DFT results

BaLa₂O₂ (barium lanthanum oxide) [I4/mmm] | DFT-r2SCAN | mass density: 4.37 g/cm³ | energy relative to the most stable decomposition products: 28 meV atom⁻¹ | cohesive energy per atom: 5.54 eV per atom | electronic density of states at the Fermi level N(EF): 0.49 per eV per atom
Ac₂Al₃Si (actinium aluminum silicide) [Pmm2] | DFT-r2SCAN | mass density: 5.87 g/cm³ | energy relative to the most stable decomposition products: -7 meV atom⁻¹ | cohesive energy per atom: 4.32 eV per atom | electronic density of states at the Fermi level N(EF): 0.38 per eV per atom
ZrWMo [Imma] | DFT-r2SCAN | mass density: 11.19 g/cm³ | energy relative to the most stable decomposition products: 4 meV atom⁻¹ | cohesive energy per atom: 6.55 eV per atom | electronic density of states at the Fermi level N(EF): 0.46 per eV per atom
YbAuSi (ytterbium gold silicide) [Imm2] | r²SCAN+rVV10 | mass density: 11.47 g/cm³ | energy relative to the most stable decomposition products: -17 meV atom⁻¹ | cohesive energy per atom: 4.45 eV per atom | electronic density of states at the Fermi level N(EF): 0.54 per eV per atom
TiCrC2 [P63/mmc] | DFT-PBEsol | mass density: 5.80 g/cm³ | energy relative to the most stable decomposition products: 34 meV atom⁻¹ | electronic density of states at the Fermi level N(EF): 0.10 per eV per atom
TaCo₂B₃ (tantalum cobalt boride) [Pnma] | DFT-r2SCAN | mass density: 10.37 g/cm³ | energy relative to the most stable decomposition products: 12 meV atom⁻¹ | cohesive energy per atom: 6.50 eV per atom | electronic density of states at the Fermi level N(EF): 0.35 per eV per atom
Ca₂TiO₄ (calcium titanium oxide) [I4/mmm] | DFT-r2SCAN | mass density: 3.69 g/cm³ | energy relative to the most stable decomposition products: 44 meV atom⁻¹ | cohesive energy per atom: 6.22 eV per atom
Y₂₇BeB₅₃ (yttrium beryllium boride) [P6̄m2], treated as non-magnetic | DFT-r2SCAN | mass density: 5.00 g/cm³ | cohesive energy per atom: 6.08 eV per atom | electronic density of states at the Fermi level N(EF): 0.294 per eV per atom
Be8 Sb15 Si8 Te1 [C2] | HSEsol | mass density: 4.90 g/cm³ | energy relative to the most stable decomposition products: 81 meV atom⁻¹
Sr₂CuTeO₆ (strontium copper tellurate) [I4/m] | DFT-r2SCAN | mass density: 6.11 g/cm³ | energy relative to the most stable decomposition products: -3 meV atom⁻¹ | cohesive energy per atom: 4.71 eV per atom
MgGa₂SnAs₄ (magnesium gallium tin arsenide) [I4̄] | r²SCAN+rVV10 | mass density: 4.88 g/cm³ | energy relative to the most stable decomposition products: 20 meV atom⁻¹ | cohesive energy per atom: 3.35 eV per atom
La₂ZnNiO₆ (lanthanum zinc nickel oxide) [R3̄] | r²SCAN+U | mass density: 7.19 g/cm³ | energy relative to the most stable decomposition products: 2 meV atom⁻¹
La₂Pd₂In intermetallic [P4/mbm] | r²SCAN+rVV10 | mass density: 8.23 g/cm³ | energy relative to the most stable decomposition products: -26 meV atom⁻¹ | cohesive energy per atom: 4.88 eV per atom | electronic density of states at the Fermi level N(EF): 0.61 per eV per atom
Ti [Im-3m], no spin | DFT-r2SCAN | mass density: 4.62 g/cm³ | cohesive energy per atom: 4.53 eV per atom | electronic density of states at the Fermi level N(EF): 2.13 per eV per atom [observed: Ti (P63/mmc): cohesive energy = 4.9 eV per atom (heat of sublimation); Ti (β, Im-3m): density = 4.32 g/cm³ (high-temperature phase, measurement temperature unclear)]
Na₂Co₁₂P₇ (sodium cobalt phosphide) [P6̄] | DFT-r2SCAN | mass density: 6.71 g/cm³ | energy relative to the most stable decomposition products: -12 meV atom⁻¹ | cohesive energy per atom: 4.40 eV per atom | electronic density of states at the Fermi level N(EF): 0.33 per eV per atom
L12 FeNi₃ | DFT-r2SCAN | mass density: 8.87 g/cm³ | energy relative to the most stable decomposition products: -29 meV atom⁻¹ | cohesive energy per atom: 4.79 eV per atom | electronic density of states at the Fermi level N(EF): 0.61 per eV per atom
Ru₃AuAl₄ intermetallic [Pmmm] | DFT-r2SCAN | mass density: 9.19 g/cm³ | energy relative to the most stable decomposition products: -4 meV atom⁻¹ | cohesive energy per atom: 5.31 eV per atom | electronic density of states at the Fermi level N(EF): 0.19 per eV per atom
Ca3 Ge1 N3 [R3̄] | DFT-r2SCAN | mass density: 3.45 g/cm³ | energy relative to the most stable decomposition products: -3 meV atom⁻¹ | cohesive energy per atom: 4.49 eV per atom
Hg1 Mg1 S1 Se1 [P3m1] | r²SCAN+rVV10 | mass density: 5.43 g/cm³ | energy relative to the most stable decomposition products: 99 meV atom⁻¹ | cohesive energy per atom: 2.96 eV per atom
Ba6 Ge1 O8 [Fm3̄m] | DFT-r2SCAN | mass density: 5.62 g/cm³ | energy relative to the most stable decomposition products: 239 meV atom⁻¹ | cohesive energy per atom: 5.10 eV per atom
Ag8 Hg3 Re1 Se16 Sn4 [P1] | r²SCAN+rVV10 | mass density: 6.51 g/cm³ | energy relative to the most stable decomposition products: 118 meV atom⁻¹ | cohesive energy per atom: 3.08 eV per atom
HoTiGe (holmium titanium germanide) [P4/nmm] | DFT-r2SCAN | mass density: 7.63 g/cm³ | electronic density of states at the Fermi level N(EF): 0.38 per eV per atom
GeSiS4 [I-4] | SCAN | mass density: 2.74 g/cm³
SrZrSe3 [Pnma] | DFT-r2SCAN | mass density: 5.26 g/cm³ | energy relative to the most stable decomposition products: 12 meV atom⁻¹ | cohesive energy per atom: 4.90 eV per atom